* (101) face of alpha-cristobalite SiO₂ carrying 4.9 hydroxyls per square nanometre as single silanols, surface O atom (bonded to Si, and to V of the adsorbate; 0.3 Å below the adsorbate-free surface's top heavy atom) beside the adsorbed product of the step O-VCl3* + H2O → O-VCl2(OH)* + HCl (earlier: VCl4 binds at O-H and loses Cl as HCl), coverage = 0.61/nm2: HSE06 ΔSCF on r²SCAN+rVV10 geometries (remark: its lab check passed, but had no case like this; the product may have lower forms) O 1s binding energy (referenced to the vacuum level of the adsorbate-free surface, calibrated to one measured line) 537.39 eV, XPS chemical shift of O 1s from the substrate component -0.56 eV